DFT results

PBE+D4 predicts that InGaC<sub>3</sub>N<sub>6</sub> (R3c, No. 161) (remark: doubtful: it includes the strain energy of another functional's geometry) has a ΔE<sub>mix</sub> vs. R-3c Ga<sub>2</sub>C<sub>3</sub>N<sub>6</sub> and R-3c In<sub>2</sub>C<sub>3</sub>N<sub>6</sub> of 7.141 meV/atom.